Simulation summary

[r²SCAN] WAl12 (space group Im-3), La-on-W substitution, site fraction 1/4: length of lattice vector a = 7.639 Å, average distance from the dopant site to its 12 nearest neighbors = 3.010 Å, change in cell volume per atom = 4.042 %
[vdW-DF-cx] Rh6BSn4 (space group P63/mmc), neutral Rh vacancy, 44-atom cell: N(E) within ~0.4 eV of EF = 0.316 states/eV per atom